When lead-site bismuth (BiPb) (site 3 of 3) in Pb3ZrTi2O9 [P4mm] (1-in-6 replacement) is calculated with GGA-PBE (remark: doubtful), the net spin moment of the cell is 0.156 μB and the largest spin moment on one atom is 0.067 μB. We ran GGA-PBEsol on the (11-20) surface of CsLuS2 [P63/mmc] (5.9 Å thick) and found that its surface energy is 0.65 J/m2. When the (1 0 0) surface of cristobalite-type BAsO4 (6.9 Å thick) is calculated with PBE+D3(BJ), the electron affinity is 3.70 eV. We ran rev-vdW-DF2 on Sc2Ge2Se3S2 [P-3m1] and found that its energy of formation is -1.11 eV/atom. We ran GGA-PBEsol on LaPd2Zn [P63/mmc] and found that its volume is 19.7 Å³/atom. We ran r²SCAN on the (0 1 0) surface of Hf3CoPd2Ge3 [Amm2] (5.9 Å thick) and found that its work function is 3.57 eV. When a sheet of WTe2 [Pmn21] (1 layer) is calculated with r2SCAN+rVV10 (remark: doubtful: it includes the strain energy of another functional's geometry), the energy of formation is -0.03 eV/atom. When MgZn3Ge2Si2N8 [P1] is calculated with PBEsol+D3, the mean electron mass is 0.26 m_e.